α-cristobalite SiO<sub>2</sub>(101) surface with 4.9 single silanol groups per nm², C atom (bonded to 3 H and C) of intact adsorbed AlH3(NEtMe2), θ = 0.61 nm⁻² by HSE06 ΔSCF on r2SCAN+rVV10 geometries (remark: its lab check passed, but had no case like this) → core-level C 1s binding energy (from the vacuum level of the adsorbate-free surface, calibrated to one measured line) 290.37 eV